Simulation summary

| Formula | Space group | Theory | Remark | Result | experimental value |
|---|---|---|---|---|---|
| tetragonal NbHfGe2O8 | I-4m2, No. 119 | LDA | doubtful | N(E) within ~0.4 eV of E_F 0.301 states/eV per atom | - |
| trigonal ZnHgSTe | P3m1, No. 156 | Stillinger-Weber (force field) | - | softest optical mode frequency at q = 0 (negative if unstable) 66.00 cm⁻¹ | - |
| cubic Ti | Im-3m, No. 229 | revTPSS | - | DOS(E_F) 2.064 states/eV per atom; avg. Fermi velocity v_F 3.121 10⁵ m/s | - |
| trigonal Ge2Sb2Te5 | - | GW (G0W0 from PBE) | - | theoretical E_g 0.5 eV | optical gap 0.5 eV (hexagonal) |